Computed values

At the r2SCAN+D3(BJ) level, a 2D sheet of Pt3Zr2Se10 (space group C2/m, no. 12) (2L) shows a mean electron mass of 0.63 m_e.
According to rev-vdW-DF2, substitutional Nb on the Zr site (next to 6 Se) in TiZr2S2Se4 (space group P3m1, no. 156) (1/8 substitution) (remark: doubtful: it includes the strain energy of another functional's geometry) has a substitution energy of 1.65 eV.
At the HSE06 level, an AlPd2(101) slab (space group I4/mmm, no. 139) (14.1 Å thick film) shows a calculated band gap of 0.00 eV.
At the r2SCAN level, substitutional Al on the B site in a sheet of AgBSe2 (1/8 substitution) (remark: doubtful) shows an ionization energy of 5.75 eV.
According to HSEsol, Ga2PAs (space group P21/m) has a mean electron mass of 0.22 m_e.
At the PBEsol level, an Al3PAsSb(110) slab (space group C2221, no. 20) (11.0 Å thick film) shows an ionization energy of 4.74 eV.
According to HISS, an ordered In0.4Al0.6P0.8Sb0.2(010) slab (space group Cm, no. 8) (8.2 Å thick film) has a calculated band gap of 2.14 eV.
At the vdW-DF2 level, a Sc8Te(10-10) slab (space group P-62m, no. 189) (7.2 Å thick film) shows a work function of 3.63 eV.
At the r2SCAN level, Ca substituting for Nb in A15 Nb3Pt (space group Pm-3n) (1 in 24) shows a substitution energy of 1.67 eV.
According to PET-OMat-S (machine-learned potential), ordered BaAs1.5P1.5 (space group Cm, no. 8) has a transverse speed of sound in a polycrystal of 2.099 km/s and an elastic Debye temperature of 230.8 K.
At the r2SCAN level, Ir3CoTi2 (space group R-3m, no. 166) (remark: doubtful: the cell and its end members may not have kept one structure) shows an energy of mixing from TiCo2 and TiIr2 in the Fd-3m structure of -62.67 meV/atom.
At the PBEsol level, Bi substituting for Sn (site 2 of 3) in Sn3Ge4Se2Te5 (space group Cm) (1 in 9) shows a lattice constant a of 7.338 Å, a lattice constant b of 4.185 Å, a lattice constant c of 24.71 Å, a mean distance from the doped site to its 6 nearest neighbours of 3.151 Å and a change in volume per atom of 0.576 %.
According to LDA, AlWO4 (space group Pmmm, no. 47) has a density of states within about 0.4 eV of the Fermi level of 0.208 states/eV per atom.
According to PBEsol, Ti3Rh3Pt3CuPd2 (space group P-1) has a density of states within about 0.4 eV of the Fermi level of 0.524 states/eV per atom, a shear modulus (Hill average) of 118.5 GPa, a Young's modulus (Hill average) of 305.6 GPa, a highest zone-centre vibration of the computed cell of 250.9 cm⁻¹, an energy of mixing from TiRhPtPd and TiRhPtCu in the Pmmm structure of -0.279 meV/atom and a Poisson's ratio (Hill average) of 0.289.
At the GFN1-xTB (tight binding) level, substitutional Sb on the S site (next to 3 Nb) in PtNbS4 (space group P-3m1, no. 164) (1/16 substitution) (remark: doubtful: it relaxed to a cell whose proportions differ from the given one's by over 8%) shows a density of states within about 0.4 eV of the Fermi level of 0.672 states/eV per atom.
According to PBEsol, RbKAg2Cl6 (space group P-1) has an elastic Debye temperature of 145.7 K.